DFT results

LaGa2, (11-20) film, about 8 Å thick, with Si for the outermost Ga by PBE (remark: doubtful) => electronic DOS in a window of about ±0.2 eV centered on the Fermi energy 0.491 states/eV per atom
monoclinic TiIrSi2(010) surface in P21/m, film thickness 6.0 Å by r2SCAN => electronic DOS in a window of about ±0.2 eV centered on the Fermi energy 0.620 states/eV per atom
trigonal ordered Ta0.5Nb0.5N(10-10) surface in P-3m1, film thickness 10.0 Å by PBEsol => electronic DOS in a window of about ±0.2 eV centered on the Fermi energy 0.408 states/eV per atom
NiFe, (101) thin film, roughly 10 Å in thickness, a {111} face of the cubic parent, outermost iron substituted with manganese by PBEsol => electronic DOS in a window of about ±0.2 eV centered on the Fermi energy 0.832 states/eV per atom, degree of spin polarisation around EF -29.17 %, maximum site-projected spin moment 3.135 Bohr magnetons